Calculated properties

free-standing (110) slab of polar orthorhombic (Pca21) Hf₀.₅Zr₀.₅O₂ with 8 cation layers, P_s along c, interleaved Hf and Zr atomic layers, double-sided H₂O adsorption, 2 per side per 37 Å² cell / LDA on r²SCAN+rVV10 geometries (remark: not checked against measurements) / energy relative to the bulk monoclinic (P21/c) phase and free H2O at 0 K 38.2 meV per cation / energy of the crystal that it was cut from relative to the bulk monoclinic (P21/c) phase 43.9 meV per cation
free-standing (111) slab of monoclinic (P21/c) ZrO₂ with 3 cation layers, 4 H₂O adsorbed on each surface per 49 Å² cell / one-shot HSE06 on r²SCAN+rVV10 orbitals and geometries (remark: not checked against measurements) / energy relative to the bulk monoclinic (P21/c) phase and free H2O at 0 K -39.7 meV per cation